- Ta2Mn3Al (space group P4/mmm): PET-OMat-S (machine-learned potential) (remark: without LO-TO splitting) top zone-centre optical mode 327 cm^-1